DFT results

compound; case; functional; remark; average net cation charge from Bader analysis in cation layer 7, counted from the termination with the higher vacuum level [e]; average net cation charge from Bader analysis in cation layer 8, counted from the termination with the higher vacuum level [e]
slab model of the orthorhombic Pbcn Hf0.5Zr0.5O2 (011) surface (free-standing, 8 cation layers); indexing cell: 4.9 × 5.7 × 5.2 Å, cation order: alternating Hf/Zr planes, adsorbates: none; r²SCAN+rVV10; not checked against measurements; 2.65; 2.57